Computed values

HLE17 gives monoclinic HgPb2Sn3Te5Se in Cm, no. 8 a density of states within about 0.4 eV of the Fermi level of 0.261 states/eV per atom. PBEsol predicts that tetragonal MoTlOF2 in P4/mmm, no. 123 (ordered P4/mmm structure) has a density of states within about 0.4 eV of the Fermi level of 0.582 states/eV per atom and a largest spin moment on one atom of 0.000 μB. HSE06 gives In2TiN3 in Cmmm a density of states within about 0.4 eV of the Fermi level of 0.174 states/eV per atom. rev-vdW-DF2 predicts that monoclinic ordered Ge1.25Si1.75C in Pm, no. 6 (15 GPa) has a density of states within about 0.4 eV of the Fermi level of 0.111 states/eV per atom. r2SCAN gives trigonal SrCuTeO6 in P-31c, no. 163 a density of states within about 0.4 eV of the Fermi level of 0.490 states/eV per atom. TM predicts that monoclinic SrCa5Pt3Li3 in Cm, no. 8 (0.5 GPa) (remark: doubtful: the average over energy may be far from the value at the Fermi level itself, and can even change the other way) has a density of states within about 0.4 eV of the Fermi level of 0.547 states/eV per atom. v2-sregTM gives trigonal Nb3CrC2N2 in P3m1, no. 156 (FM spin arrangement) a density of states within about 0.4 eV of the Fermi level of 0.422 states/eV per atom, a spin polarisation near the Fermi level of 6.16 % and a largest spin moment on one atom of 1.792 μB. r2SCAN predicts that monoclinic La6PAs5 in C2/m, no. 12 (applied [001]–[010] shear of +3%) has a density of states within about 0.4 eV of the Fermi level of 0.087 states/eV per atom, an energy relative to the unstrained cell of 3.705 meV/atom and a shear stress of 1.339 GPa. HSE06 gives trigonal Sn3Ti2Se7Te3 in P3m1, no. 156 a density of states within about 0.4 eV of the Fermi level of 0.208 states/eV per atom. mBEEF predicts that orthorhombic ordered Hf0.5Zr0.5V3Ge2 in Amm2, no. 38 ((001) plane strained biaxially by +1.2%) (remark: doubtful: the average over energy may be far from the value at the Fermi level itself, and can even change the other way) has a density of states within about 0.4 eV of the Fermi level of 0.501 states/eV per atom. r2SCAN gives orthorhombic InSb2Al2P5 in C2221, no. 20 a density of states within about 0.4 eV of the Fermi level of 0.359 states/eV per atom. LAK gives Fe7Si2O12 in C2/c a density of states within about 0.4 eV of the Fermi level of 0.283 states/eV per atom, a spin polarisation near the Fermi level of -100 % and a largest spin moment on one atom of 4.038 μB.